1. Cd4Hg6Se4Te5S (Pm, No. 6): GGA-PBEsol mixing energy relative to Cd2Hg3Se2Te3 and Cd2Hg3Se2S3 in the R3m structure -5.353 meV/atom